First-principles data

Formula & Space group & Functional & Permittivity at 633 nm (ε1) & Permittivity at 633 nm (ε2) \\
\hline
orthorhombic Ag₅AuSn₂ & Pbam & r²SCAN & -14 & 11 \\